{"formula": "B2AsSb (11-20)", "sg": "R3m", "case": "7.1 Å film", "xc": "PET-OMAD-S (machine-learned potential)", "surface energy [J/m²]": 1.29}
{"formula": "LaNiBN (001)", "sg": "P4/nmm", "case": "14.7 Å film", "xc": "DFT-PBEsol", "surface energy [J/m²]": 0.98}
{"formula": "Al2GaP2As", "sg": "Imm2", "case": "(010) surface, 11.7 Å film", "xc": "DFT-PBEsol", "surface energy [J/m²]": 1.02}
{"formula": "B6P (0001)", "sg": "R-3m", "case": "7.9 Å film", "xc": "DFT-PBE", "surface energy [J/m²]": 2.80}
{"formula": "HgZnTe2", "sg": "P3m1", "case": "(11-20) surface, 6.7 Å film", "xc": "PBE+D3", "remark": "doubtful: it includes the strain energy of another functional's geometry", "surface energy [J/m²]": 0.29}
{"formula": "PtCu3", "sg": "Pm-3m", "case": "(111) surface, 4.3 Å film", "xc": "DFT-PBE", "surface energy [J/m²]": 1.41}
{"formula": "AgCuI2 (11-20)", "sg": "P3m1", "case": "8.6 Å film", "xc": "MACE-MPA-0 (machine-learned potential)", "surface energy [J/m²]": 0.02}
{"formula": "γ′-Cu3Al (100)", "case": "6.4 Å film", "xc": "PET-MAD-S 1.6 (machine-learned potential)", "surface energy [J/m²]": 1.63}
{"formula": "chalcopyrite CuInSe2", "sg": "I-42d", "case": "(110) surface, 8.3 Å film", "xc": "DFT (LDA)", "remark": "doubtful: it includes the strain energy of another functional's geometry", "surface energy [J/m²]": 0.50}
{"formula": "fcc ScH2 (110)", "case": "8.4 Å film", "xc": "DFT-PBEsol", "surface energy [J/m²]": 1.44}
{"formula": "TiW2 (0001)", "sg": "P-3m1", "case": "11.0 Å film", "xc": "PET-MAD-S 1.6 (machine-learned potential)", "surface energy [J/m²]": 4.05}
{"formula": "bcc Fe (111)", "sg": "Im-3m", "case": "4.1 Å film", "xc": "DFT-PBE", "surface energy [J/m²]": 2.65, "experiment": "Fe (bcc, Im-3m): mean surface energy 2.1 J/m²"}